First-principles data

At the linear response in r²SCAN level, In11S16 in R-3m shows an e-ph coupling parameter λ from the r²SCAN meta-GGA of 0.50. At the linear response in r²SCAN level, TaPt2 in Cmcm shows an e-ph coupling parameter λ from the r²SCAN meta-GGA of 0.41.